DFT results

formula, space group, method, remark, result
K2CaMgAs2, "P-4m2, no. 115", N12, -, lowest optical phonon at the zone centre (negative if imaginary) 86.32 cm⁻¹
HfTiSi2S8, "I-4m2, no. 119", HSE06, doubtful: it includes the strain energy of another functional's geometry, energy of mixing from HfSiS4 and TiSiS4 in the I41/amd structure 6.679 meV/atom
HfZrN2, "I4_1/amd, no. 141", r²SCAN, -, lattice constant a 4.555 Å; lattice constant c 9.120 Å; density 10.45 g/cm³; mean distance to the nearest neighbour 2.252 Å
LaRuAsO, "P4/nmm, no. 129", r²SCAN, -, phonon-limited resistivity at 300 K 28.9 μΩ cm